Calculated properties

compound, case, theory, remark, "Ge 3d5/2 binding energy shift relative to Ge bonded to 4 Br in gas-phase GeBr4, with the work function of the adsorbate-free surface added [eV]"
clean (111) surface of copper, "Ge atom (in Br2Ge; bonded to 2 Br, and to 3 Cu of the surface) of reacted GeBr4 (split into Br2Ge (on Cu) and 2 × Br (on Cu)), 1.14 nm⁻² coverage", PBEsol ΔSCF on r²SCAN+rVV10 geometries, not checked against measurements; a 3p hole stands in for the 3d one; other products may be lower, -4.11